formula	theory	remark	result
single Mg adatom at an A step (with a square microfacet) of Co(0001)	transition-state theory on r2SCAN+rVV10 with RPBE's prefactor	this method missed its lab check on barriers	single-path rate of adatom descent at the step via the hopping mechanism at 25 °C 3.4 s⁻¹; single-path rate of adatom descent at the step via the hopping mechanism at 100 °C 800 s⁻¹; single-path rate of adatom descent at the step via the hopping mechanism at 250 °C 400000 s⁻¹; single-path rate of adatom descent at the step via the hopping mechanism at 400 °C 1.3e+07 s⁻¹
the gas-phase protolysis Sc(CH3O)2Br + CH3OH → Sc(CH3O)3 + HBr	collision-limit rate theory on ωB97M-V//ωB97X-D3(BJ)	this method missed its lab check on rates; no saddle was found, and the real rate may be far lower	log10 k∞ at 100 °C (upper limit, k∞ in cm³ molecule⁻¹ s⁻¹) -16.6; log10 k∞ at 200 °C (upper limit, k∞ in cm³ molecule⁻¹ s⁻¹) -15.2; log10 k∞ at 300 °C (upper limit, k∞ in cm³ molecule⁻¹ s⁻¹) -14.3; log10 k∞ at 400 °C (upper limit, k∞ in cm³ molecule⁻¹ s⁻¹) -13.6